Calculated properties

RbPbMoF6 in Imma, no. 74 by r2SCAN+U → Mo 4d PDOS per atom integrated over occupied states 3.9, mean energy of the filled molybdenum 4d states measured from the valence band edge -2.66 eV, F 2p PDOS per atom integrated over occupied states 5.6, mean energy of the filled fluorine 2p states measured from the valence band edge -4.20 eV
C14H16N6O4 in P21 by r2SCAN+rVV10 → C 2p PDOS per atom integrated over occupied states 2.7, mean energy of the filled carbon 2p states measured from the valence band edge -4.90 eV, H 1s PDOS per atom integrated over occupied states 0.7, mean energy of the filled hydrogen 1s states measured from the valence band edge -5.07 eV, O 2p PDOS per atom integrated over occupied states 4.4, mean energy of the filled oxygen 2p states measured from the valence band edge -3.65 eV
ZnGa8 in I4/mmm, no. 139 by r²SCAN → Zn 3d PDOS per atom integrated over occupied states 10, occupied Zn 3d band center relative to the Fermi level -7.70 eV, Ga 4s PDOS per atom integrated over occupied states 1.2, occupied Ga 4s band center relative to the Fermi level -5.41 eV, Ga 4p PDOS per atom integrated over occupied states 1.9, occupied Ga 4p band center relative to the Fermi level -4.36 eV
Y6Ru2In in Immm, no. 71 by r²SCAN → Y 4d PDOS per atom integrated over occupied states 1.9, occupied Y 4d band center relative to the Fermi level -1.57 eV, Ru 4d PDOS per atom integrated over occupied states 7.6, occupied Ru 4d band center relative to the Fermi level -1.98 eV, In 5s PDOS per atom integrated over occupied states 1.2, occupied In 5s band center relative to the Fermi level -5.73 eV
YbFe4Cm3O12 in Pm, no. 6 by r2SCAN+U → Yb 5d PDOS per atom integrated over occupied states 1.1, mean energy of the filled ytterbium 5d states measured from the valence band edge -3.37 eV, Yb 4f PDOS per atom integrated over occupied states 13.1, mean energy of the filled ytterbium 4f states measured from the valence band edge -1.77 eV, Fe 3d PDOS per atom integrated over occupied states 5.7, mean energy of the filled iron 3d states measured from the valence band edge -5.62 eV
K2AgPuCl8 in P-1, no. 2 by r2SCAN+U → K 3p PDOS per atom integrated over occupied states 6.0, mean energy of the filled potassium 3p states measured from the valence band edge -11.83 eV, Ag 4d PDOS per atom integrated over occupied states 9.5, mean energy of the filled silver 4d states measured from the valence band edge -3.21 eV, Pu 6d PDOS per atom integrated over occupied states 2.2, Pu 5f PDOS per atom integrated over occupied states 4.8
C16H14N2O4S in P2_1, no. 4 by r2SCAN+rVV10 → N 2p PDOS per atom integrated over occupied states 3.7, mean energy of the filled nitrogen 2p states measured from the valence band edge -4.23 eV, S 3p PDOS per atom integrated over occupied states 1.5, mean energy of the filled sulfur 3p states measured from the valence band edge -7.34 eV
Cs2Ga2P2S9 in Pmn2_1, no. 31 by r2SCAN+rVV10 → Cs 5p PDOS per atom integrated over occupied states 6.0, mean energy of the filled cesium 5p states measured from the valence band edge -7.12 eV, Ga 4s PDOS per atom integrated over occupied states 0.9, mean energy of the filled gallium 4s states measured from the valence band edge -7.39 eV, Ga 4p PDOS per atom integrated over occupied states 1.7, P 3p PDOS per atom integrated over occupied states 2.8
ZrNb2C3 in Immm, no. 71 by r²SCAN → Zr 4d PDOS per atom integrated over occupied states 2.8, Nb 4d PDOS per atom integrated over occupied states 3.8, C 2p PDOS per atom integrated over occupied states 3.3, occupied C 2p band center relative to the Fermi level -4.03 eV
ZnC in P6_3/mmc, no. 194 by r2SCAN+rVV10 → Zn 3d PDOS per atom integrated over occupied states 10, occupied Zn 3d band center relative to the Fermi level -7.62 eV, C 2p PDOS per atom integrated over occupied states 2.9, occupied C 2p band center relative to the Fermi level -7.50 eV
spinel Co3Se4 by r²SCAN → Co 3d PDOS per atom integrated over occupied states 7.7, mean energy of the filled cobalt 3d states measured from the valence band edge -1.91 eV, Se 4p PDOS per atom integrated over occupied states 4.5, mean energy of the filled selenium 4p states measured from the valence band edge -3.69 eV
La3Ga2Ge3 in I4cm by r²SCAN → Ga 4p PDOS per atom integrated over occupied states 2.0, occupied Ga 4p band center relative to the Fermi level -2.77 eV, Ge 4s PDOS per atom integrated over occupied states 1.3, occupied Ge 4s band center relative to the Fermi level -7.90 eV, Ge 4p PDOS per atom integrated over occupied states 2.8, occupied Ge 4p band center relative to the Fermi level -1.99 eV
TiVRhGa in F-43m by r²SCAN → Ga 4s PDOS per atom integrated over occupied states 1.2, mean energy of the filled gallium 4s states measured from the valence band edge -7.82 eV, Ga 4p PDOS per atom integrated over occupied states 2.6, mean energy of the filled gallium 4p states measured from the valence band edge -3.60 eV
KFe2(HSeO3)(SeO3)3 in P2, no. 3 by r2SCAN+U → K 3p PDOS per atom integrated over occupied states 6.0, mean energy of the filled potassium 3p states measured from the valence band edge -11.08 eV, Fe 3d PDOS per atom integrated over occupied states 5.6, mean energy of the filled iron 3d states measured from the valence band edge -5.81 eV, H 1s PDOS per atom integrated over occupied states 0.4, mean energy of the filled hydrogen 1s states measured from the valence band edge -7.50 eV
La2YIn9 in P4/mmm by r²SCAN → La 5d PDOS per atom integrated over occupied states 2.5, occupied La 5d band center relative to the Fermi level -2.10 eV, La 4f PDOS per atom integrated over occupied states 0.1, occupied La 4f band center relative to the Fermi level -1.12 eV, Y 4d PDOS per atom integrated over occupied states 2.3, occupied Y 4d band center relative to the Fermi level -2.06 eV
Sr2InGe in P2_1/m, no. 11 by r²SCAN → In 5s PDOS per atom integrated over occupied states 1.5, occupied In 5s band center relative to the Fermi level -5.01 eV, In 5p PDOS per atom integrated over occupied states 2.8, occupied In 5p band center relative to the Fermi level -1.31 eV, Ge 4s PDOS per atom integrated over occupied states 1.6, occupied Ge 4s band center relative to the Fermi level -7.83 eV
Y3AgAu2Zn2In in Amm2 by r²SCAN → Zn 3d PDOS per atom integrated over occupied states 10, occupied Zn 3d band center relative to the Fermi level -7.23 eV, In 5s PDOS per atom integrated over occupied states 1.3, occupied In 5s band center relative to the Fermi level -5.81 eV, In 5p PDOS per atom integrated over occupied states 2.7, occupied In 5p band center relative to the Fermi level -2.46 eV
Cs2KLuF6 in I4/m, no. 87 by r²SCAN → Cs 5p PDOS per atom integrated over occupied states 5.9, mean energy of the filled cesium 5p states measured from the valence band edge -5.66 eV, K 3p PDOS per atom integrated over occupied states 6.0, mean energy of the filled potassium 3p states measured from the valence band edge -10.02 eV, Lu 5d PDOS per atom integrated over occupied states 1.1, mean energy of the filled lutetium 5d states measured from the valence band edge -2.43 eV
NaTi2(AsO4)3 in R-3c by r²SCAN → O 2p PDOS per atom integrated over occupied states 5.0, mean energy of the filled oxygen 2p states measured from the valence band edge -2.49 eV
S in C2, no. 5 by r2SCAN+rVV10 → S 3p PDOS per atom integrated over occupied states 4.1, mean energy of the filled sulfur 3p states measured from the valence band edge -3.39 eV
ZnCrTi(PO4)3 in R3c, no. 161 by r2SCAN+U → P 3p PDOS per atom integrated over occupied states 1.0, mean energy of the filled phosphorus 3p states measured from the valence band edge -6.06 eV, O 2p PDOS per atom integrated over occupied states 5.0, mean energy of the filled oxygen 2p states measured from the valence band edge -3.85 eV
KSrBi in Pnma, no. 62 by r2SCAN+rVV10 → K 3p PDOS per atom integrated over occupied states 6.0, mean energy of the filled potassium 3p states measured from the valence band edge -14.44 eV, Bi 6s PDOS per atom integrated over occupied states 1.8, mean energy of the filled bismuth 6s states measured from the valence band edge -9.16 eV, Bi 6p PDOS per atom integrated over occupied states 4.9, mean energy of the filled bismuth 6p states measured from the valence band edge -0.55 eV
LaAg8Sn3 in P3m1 by r²SCAN → Sn 5s PDOS per atom integrated over occupied states 1.7, occupied Sn 5s band center relative to the Fermi level -6.86 eV, Sn 5p PDOS per atom integrated over occupied states 2.8, occupied Sn 5p band center relative to the Fermi level -2.95 eV
ErNb6Sn5 in R-3m, no. 166 by r²SCAN → Sn 5p PDOS per atom integrated over occupied states 2.8, occupied Sn 5p band center relative to the Fermi level -2.83 eV
Y2Ni4CuSb3 in P-4m2 by r²SCAN → Sb 5s PDOS per atom integrated over occupied states 1.5, occupied Sb 5s band center relative to the Fermi level -10.52 eV, Sb 5p PDOS per atom integrated over occupied states 3.8, occupied Sb 5p band center relative to the Fermi level -4.06 eV
BaVO2(AsO4) in P2_1/c, no. 14 by r²SCAN → Ba 5p PDOS per atom integrated over occupied states 5.9, mean energy of the filled barium 5p states measured from the valence band edge -9.83 eV, V 3d PDOS per atom integrated over occupied states 2.9, mean energy of the filled vanadium 3d states measured from the valence band edge -3.00 eV, As 4s PDOS per atom integrated over occupied states 0.5, mean energy of the filled arsenic 4s states measured from the valence band edge -7.93 eV
Ir2GeSi in P2_1/m, no. 11 by r²SCAN → Ir 5d PDOS per atom integrated over occupied states 8.1, occupied Ir 5d band center relative to the Fermi level -3.15 eV, Ge 4s PDOS per atom integrated over occupied states 1.4, occupied Ge 4s band center relative to the Fermi level -9.34 eV, Ge 4p PDOS per atom integrated over occupied states 2.7, occupied Ge 4p band center relative to the Fermi level -4.28 eV
C8H6CdClN3O3S in P2_1, no. 4 by r2SCAN+rVV10 → Cl 3p PDOS per atom integrated over occupied states 5.7, mean energy of the filled chlorine 3p states measured from the valence band edge -0.94 eV
C16H8N4O4 in P-1, no. 2 by r2SCAN+rVV10 → N 2p PDOS per atom integrated over occupied states 3.4, mean energy of the filled nitrogen 2p states measured from the valence band edge -4.14 eV
Ba2Rh3Bi5 in Ibam by r2SCAN+rVV10 → Ba 5p PDOS per atom integrated over occupied states 6.0, occupied Ba 5p band center relative to the Fermi level -13.91 eV, Rh 4d PDOS per atom integrated over occupied states 8.6, occupied Rh 4d band center relative to the Fermi level -2.21 eV, Bi 6s PDOS per atom integrated over occupied states 1.8, occupied Bi 6s band center relative to the Fermi level -11.24 eV
SrAl2GeO6 in C2/c, no. 15 by r²SCAN → O 2p PDOS per atom integrated over occupied states 5.2, mean energy of the filled oxygen 2p states measured from the valence band edge -2.02 eV
Mg2NF in R-3m, no. 166 by r²SCAN → N 2p PDOS per atom integrated over occupied states 5.1, mean energy of the filled nitrogen 2p states measured from the valence band edge -1.86 eV, F 2p PDOS per atom integrated over occupied states 5.8, mean energy of the filled fluorine 2p states measured from the valence band edge -7.09 eV